Calculated properties

- Ti4TaC5 in #87, under 15 GPa: HSEsol+SOC average DOS within approximately ±0.2 eV of the Fermi level 0.152 states/eV per atom
- Cs3H2F in I4/mmm: PBEsol+D3 lowest zone-center optical phonon frequency (negative if imaginary) 28.97 cm⁻¹
- As4Se2S3 in #15, uniaxially strained by -1.2% along [100]: r2SCAN+rVV10 (remark: doubtful) optical constant k at λ = 589 nm 0.938
- Ti4CoCu8Al3 in #123: EAM (force field) (remark: doubtful: it relaxed to a cell whose proportions differ from the given one's by over 8%) V/N 14.3 Å3/atom
- C40H60N2O6 in #2, under 2 GPa: rVV10 change in cell volume -9.400 %
- Sc2Ni2Ge3 in #63: DFT (r2SCAN) V/N 15.7 Å3/atom
- 6H-SiC in #186: SCAN me* 0.54 m0; vs measured: electron mass = 0.61 m_e (6H)
- Ba2Y2O5 in C2/m, on the lattice of Ba2Sc2O5: SCAN computed minimum direct band gap 4.097 eV
- Pd8Sn2Bi in #12, uniaxially strained by -0.8% along [100]: hybrid DFT (HSE06) computed energy band gap 0.00 eV
- AuAgSn4 in #12: PET-OMat-S (machine-learned potential) heat of formation -0.05 eV atom⁻¹
- Zr3Pd4Sb4 in #121: HLE16 (remark: doubtful) orientationally averaged effective hole mass (harmonic average) 0.808 m0
- CrPt2 in #63: SOGGA net spin moment 0.84 μB/atom
- Pb3ZrTi2O9 in Pm: MACE-MPA-0 (machine-learned potential) V/N 14.8 Å3/atom
- Mn3AsCl2Br in #6: DFT (PBEsol) V/N 27.3 Å3/atom
- NbCoNi2Al4 in #123: DFT (PBEsol) net spin moment 0.11 μB/atom
- InGa4Al2Sb7 in #160: PET-OMAD-S (machine-learned potential) V/N 29.5 Å3/atom